DFT results

[PBEsol] perovskite BaZrO3:Zn,Nb (1 Zn_Zr + 2 Nb_Zr per 8 f.u.), energetically most favorable arrangement found, stress-free cell (P4/m) (remark: not checked against measurements): lowest optical phonon frequency ω(Γ) for the 40-atom cell with no LO-TO correction = 35 1/cm, highest optic-mode wavenumber at the Brillouin-zone centre (cell of 40 atoms, LO–TO splitting omitted) = 802 1/cm
[r²SCAN with semicore states] amorphous Ga2O3, O atom (bonded to 3 Ga at 1.82 to 1.96 Å), defect-free, quenched sample 6 (remark: such values missed their lab check; a learned potential made the glass): ¹⁷O C_Q = 4.61 MHz
[rev-vdW-DF2] Hf on Mo's site beside an adatom of H in free-standing monolayer 2H-MoSe2: preferred charge state when the Fermi level lies at the middle of the band gap = -1 e
[RPBE on r²SCAN geometries] Ge-for-Ru substitution in amorphous Ru72B28, mean value over the sites sampled (remark: the same calculation in r2SCAN missed its lab check; a learned potential made the glass; some hops end in hardly any well; some hops don't start from their lowest state; some hops differ from the host atom's; only 2 sites gave a value; sites were chosen for an easy hop of the host's atom): activation energy of the vacancy hop relative to that of Ru itself (difference in barriers minus vacancy binding) = -0.74 eV
[r²SCAN with semicore states] amorphous In-Ga-Zn-O (In:Ga:Zn = 3:1:1), O atom (bonded to 3 In and 1 Ga at 1.94 to 2.26 Å), quenched structure 5, no defects (remark: such values missed their lab check; a learned potential made the glass): ¹⁷O C_Q = 2.29 MHz
[r²SCAN+rVV10] polar orthorhombic (Pca21) HfO2 with Y on 6.25% of the cation sites and compensating vacancies on 1.56% of the O sites, clamped to the polar phase's (111) plane at -2% biaxial strain, in its own lowest orientation, one quasi-random Hf30Y2O63 cell (remark: not checked against measurements): shortest pseudocubic lattice parameter = 5.011 angstrom, intermediate edge length of the pseudocubic cell = 5.042 angstrom, longest pseudocubic lattice parameter = 5.195 angstrom
[r²SCAN+rVV10//rev-vdW-DF2] splitting of surface-bound HI into hydrogen and iodine adatoms on the (110) face of molybdenum already carrying 12.5 CO per square nanometer, A = 1.12 nm² (remark: the same calculation in rev-vdW-DF2 missed its lab check on clean surfaces' barriers; the saddle is mainly another motion than the bond's breaking): forward barrier Ea,fwd, referenced to the adsorbed reactant = 0.38 eV, transition-state energy relative to the separately adsorbed products = 2.35 eV, transition-state energy referenced to the vapor-phase reactant = 0.23 eV
[r²SCAN+rVV10 on rescaled rev-vdW-DF2 geometries] single tantalum atom substituted into the ruthenium lattice 4.4 Å beneath the (10-11) face (remark: the same calculation in rev-vdW-DF2 missed its lab check on pure metals): Ta-for-Ru substitution energy vs. solid tantalum and ruthenium = -0.79 eV